DFT results

r2SCAN (VASP) predicts that carbon occupying the silicon site at a single Shockley fault with (3,1) stacking on the (0001) plane of carborundum (SiC) [No. 186] (4H polytype, Zhdanov numbers counted towards the Si face, charge 0) has a relaxation volume (far from the fault) of -9.6 Å³.